r2SCAN gives La2Al2O2Se3S (space group No. 26) a direction-averaged hole mass m_h (harmonic mean) of 0.534 mₑ.

PBEsol predicts that B7NP6 (space group I-4m2) has a direction-averaged hole mass m_h (harmonic mean) of 0.314 mₑ, an arithmetic mean of the Voigt and Reuss shear moduli of 142.4 GPa, a VRH Young's modulus of 338.9 GPa, a stiffness matrix element C11 of 421.9 GPa and a stiffness matrix element C12 of 31.74 GPa.